compound	symmetry	case	theory	remark	result
LiNbO3-type MgTiO3	R3c	-	PBEsol+DMFT	-	largest lasting moment of a d shell in the paramagnet 0.000 μB; largest instantaneous moment of a d shell 1.173 μB
NbV5W4	P4/mmm	(110) surface, 8.6 Å film	HISS	-	calculated band gap 0.00 eV
Hf2Zr2CN (100)	Cmmm	3.8 Å film	hybrid DFT (HSE06)	-	work function 3.70 eV
Zr2Ni2Ag (101)	P4/mbm	8.9 Å film	DFT (r2SCAN)	-	mean distance to the nearest neighbour 2.555 Å; distance between the film's outermost nuclei 8.005 Å; shortest distance between two atoms 2.448 Å
AlB2-type scandium diboride	-	-	AM05	-	density of states within about 0.4 eV of the Fermi level 0.303 states/eV per atom
Al7P5As2	R3m	neutral vacancy on the arsenic sublattice (site 2 of 2), 56-atom cell	DFT (r2SCAN)	-	mean outward shift of the defect site's first shell of neighbours -0.211 Å; largest shift of a host atom 0.314 Å
VNi3	Pmmn	(100) surface, 4.0 Å film	r2SCAN+rVV10	-	surface energy 2.76 J/m²
In4GaP4As	I-4m2	(100) surface, 6.2 Å film	DFT-PBEsol	-	electron affinity 4.77 eV
TiVW4N6	Pm	-	rev-vdW-DF2	-	density of states within about 0.4 eV of the Fermi level 0.436 states/eV per atom
CaAlSi	I4_1md	-	hybrid DFT (HSE06)	-	density of states within about 0.2 eV of the Fermi level 0.282 states/eV per atom
VPd2NiGe2 (001)	P2_1/m	14.4 Å film	PET-OMat-S (machine-learned potential)	-	surface energy 1.65 J/m²
ZrAuIn	P63/mmc	neutral Zr-on-Au antisite, 36-atom cell, from the pure elements	DFT-PBEsol	-	formation energy 1.70 eV
FeRuCo6Ni6	Amm2	-	PBEsol+DMFT	-	largest lasting moment of a d shell in the paramagnet 1.967 μB; largest instantaneous moment of a d shell 2.481 μB
Pd5Al2	C2/c	-	EAM (force field)	-	volume 15.4 Å³ per atom
Mn2CoGe	F-43m	niobium substituting for germanium, 1 in 8	DFT (r2SCAN)	-	lattice constant a 5.943 Å; mean distance from the doped site to its 8 nearest neighbours 2.619 Å; change in volume per atom -0.204 %
Li2HgSiSe4 (100)	I-42m	14.3 Å film	HSE12	-	calculated smallest direct gap 2.021 eV
VRu2Si	P4_2/mmc	-	HLE17	-	magnetic moment 0.33 μB per atom
TiMnCoGe	F-43m	neutral Mn-on-Ge antisite, 32-atom cell	DFT (r2SCAN)	doubtful	calculated gap between filled and empty levels 0.000 eV
ordered InP0.75Sb0.25	-	film, in (11-20) orientation,, about 11 Å thick ({110} on the underlying cubic axes), with As for the outermost Sb	DFT (r2SCAN)	-	electron affinity 4.02 eV
Ag3Zn4Al2	C2/m	neutral vacancy on the zinc sublattice (next to 6 Ag, 2 Al and 4 Zn), 36-atom cell	hybrid DFT (HSE06)	-	density of states within about 0.4 eV of the Fermi level 0.259 states/eV per atom
NbNiGe (010)	Pnma	7.5 Å film	MACE-MPA-0 (machine-learned potential)	-	surface energy 2.21 J/m²
NbPtGe (11-20)	P-6m2	6.5 Å film	MS-PBEl	doubtful: it includes the strain energy of another functional's geometry	surface energy 1.73 J/m²
PtCuZn3 (001)	C2/c	6.5 Å film	DFT-PBEsol	-	density of states within about 0.2 eV of the Fermi level 0.340 states/eV per atom
CaLa2Pt2	P4/mbm	neutral vacancy on the lanthanum sublattice, 30-atom cell, from the pure elements	r2SCAN+SOC	doubtful: it includes the strain energy of another functional's geometry	formation energy 2.71 eV